a Ni7Zn3(010) slab in C2/m (3.6 Å thin film) was studied in HSE06 (remark: doubtful: the cells may be in different spin or electronic states, so their differences needn't come from the stated change), where its magnetic moment equals 0.62 μ_B/atom.

Zn5SeTe4 in I-4m2 was studied in r²SCAN+SOC (remark: doubtful: it includes the strain energy of another functional's geometry), where its formation enthalpy equals -0.60 eV/atom.

Within MACE-MPA-0 (machine-learned potential), Ni2AuCuSn4 in P-3m1 is found to have a C44 of 42.39 GPa, a ν_VRH of 0.321, an isotropic aggregate VP of 3.798 km/s, a transverse elastic wave velocity in the polycrystal of 1.949 km/s and a Debye temperature from elastic constants of 242.0 K.

Within vdW-DF2, a H atom occupying a F lattice site (H_F) (site 1 of 3) in cryolite-type sodium hexafluoroscandate (site fraction 1/24) is found to have a theoretical widest band gap in the vicinity of the Fermi level of 4.806 eV and a theoretical electronic gap between occupied and empty levels of 4.806 eV.